Task: estimate the optB88-vdW//r²SCAN+rVV10 result for the reaction [C6H6N]* + Hf(OiPr)4 → OiPr* + [C6H6N]Hf(OiPr)3 (Hf(OiPr)4 = tetraisopropoxohafnium) at a full inhibitor layer of aniline (bound by aniline + OH* → C6H6N* + H2O; 4.2 per nm²), less one molecule per cell, on amorphous HfO2 surface with an OH density of 6.7 nm⁻² (1.19 nm² surface unit cell) (remark: not checked against measurements; crowded by its periodic images; from a constrained structure, not a true saddle; one patch of a glass that a learned potential made).
Answer: activation barrier (from the adsorbed state) 0.63 eV

Q: What does transition-state theory on rev-vdW-DF2//r²SCAN+rVV10 give for the reaction [C12H28NSi]* + Ru(EtCp)2 → EtCp* + [C12H28NSi]Ru(EtCp)* (Ru(EtCp)2 = bis(ethylcyclopentadienyl)ruthenium) at a full inhibitor layer of (dimethylamino)dimethyl(octyl)silane (bound by SiMe2(nOct)(NMe2) → SiC12H28N* + ½ H2; 1.1 per nm²), less one molecule per cell, on bare TiN(100) slab (1.78 nm² supercell, gas pressure 10 Pa) (remark: not checked against measurements; from a constrained structure, not a true saddle; its electronic state is in doubt; with estimated vibrations)?
A: The log10 of the rate constant of the reaction from the adsorbed state in s⁻¹ (250 °C) is -35.5.

Q: What does transition-state theory on HSE06-D3(BJ)//r²SCAN+rVV10 give for the reaction Si-H* + HfCp(NMe2)3 → Si-NMe2* + HfH(C5H5)(NMe2)2 (HfCp(NMe2)3 = (cyclopentadienyl)tris(dimethylamido)hafnium) on (101)-oriented α-cristobalite SiO2 with surface Si–H species at an areal density of 4.9 nm⁻² (1.63 nm² supercell, gas pressure 10 Pa) (remark: r2SCAN+rVV10 missed its lab check on sticking probabilities)?
A: The Arrhenius activation energy of the reaction from the adsorbed state (250 °C) is 0.70 eV, the log10 of the rate constant of the reaction from the adsorbed state in s⁻¹ (250 °C) is 3.8, the log10 of the reverse rate constant in s⁻¹ (250 °C) is 11.1 and the log10 of the reaction probability per collision (250 °C) is -8.9.